First-principles data

With SOGGA, we obtain for monoclinic Y₂WMoSn₂C (Cm) a density of states within about 0.2 eV of the Fermi energy of 0.368 states/eV per atom.
Calculations on orthorhombic CaNiSi₂ (Cmcm) with HISS yield a density of states within about 0.2 eV of the Fermi energy of 0.276 states/eV per atom, a shear modulus (VRH average) of 62.07 GPa, a VRH Young's modulus of 155.5 GPa, a ν_H of 0.253, a polycrystalline longitudinal sound velocity of 6.928 km/s and a polycrystalline shear wave velocity of 3.986 km/s.
With r2SCAN+D3(BJ), we obtain for 1T-PtSe2 (P-3m1) (+5.4% shear strain between [1-100] and [11-20]) a density of states within about 0.2 eV of the Fermi energy of 0.164 states/eV per atom, a mean Fermi velocity ⟨v_F⟩ of 3.603 10⁵ m/s, an E_strain of 12.01 meV per atom and a shear component of the stress tensor of 3.372 GPa.
Calculations on orthorhombic FeRhNi₄ (Amm2) (under biaxial strain of +1% in the (001) plane) with DFT (PBEsol) yield a density of states within about 0.2 eV of the Fermi energy of 1.006 states/eV per atom, a spin polarisation in the vicinity of the Fermi level of -53.22 %, a largest on-site spin moment of 2.818 μ_B, an E_strain of 2.500 meV per atom and an average in-plane normal stress (+ tensile, − compressive) of 3.769 GPa.
With rMS-RPBEl, we obtain for trigonal HfTiSe₂Te₂ (P3m1) (under 1.5 GPa) a density of states within about 0.2 eV of the Fermi energy of 0.288 states/eV per atom.
Calculations on hexagonal Lu₃Zn₄Si₂ (P6̄2m) with HSEsol+SOC yield a density of states within about 0.2 eV of the Fermi energy of 0.276 states/eV per atom.
Calculations on A15 Mo₃Sn with DFT-LDA yield a density of states within about 0.2 eV of the Fermi energy of 0.530 states/eV per atom.
With LDA (VWN), we obtain for δ-AuSn (P6₃/mmc) (under biaxial strain of +2% in the (0001) plane) a density of states within about 0.2 eV of the Fermi energy of 0.340 states/eV per atom and a mean Fermi velocity ⟨v_F⟩ of 11.27 10⁵ m/s.
With v2-sregTM, we obtain for tetragonal SmFe₂C₂ (I4/mmm) (+3% biaxial (100) strain at constant perpendicular cell length) a density of states within about 0.2 eV of the Fermi energy of 1.151 states/eV per atom, a spin polarisation in the vicinity of the Fermi level of 55.32 % and a largest on-site spin moment of 5.369 μ_B.
Calculations on monoclinic TaW₂S₄Se₂ (Cm) with rev-vdW-DF2 yield a density of states within about 0.2 eV of the Fermi energy of 0.354 states/eV per atom.
Calculations on Zr3ZnP (Cmcm) with DFT (PBEsol) yield a density of states within about 0.2 eV of the Fermi energy of 0.758 states/eV per atom, a shear modulus (VRH average) of 45.80 GPa, a VRH Young's modulus of 121.4 GPa, a ν_H of 0.325, a polycrystalline longitudinal sound velocity of 5.251 km/s and a polycrystalline shear wave velocity of 2.674 km/s.
With DFT-LDA, we obtain for tetragonal NiPd₂Fe (P4/mmm) (under biaxial strain of +1% in the (001) plane) a density of states within about 0.2 eV of the Fermi energy of 0.890 states/eV per atom, a mean Fermi velocity ⟨v_F⟩ of 2.671 10⁵ m/s, a spin polarisation in the vicinity of the Fermi level of -66.17 %, a largest on-site spin moment of 3.019 μ_B, a magnetocrystalline anisotropy energy (positive for an easy axis) of -0.064 meV per atom and a magnetocrystalline anisotropy energy density (positive for an easy axis) of -0.784 MJ/m³.